DFT results

When Mo_Zr (site 3 of 3) in Zr5C3N2 (C2/m) (1 in 15) is calculated with MACE-MPA-0 (machine-learned potential), the substitution energy E_sub is 2.3 eV.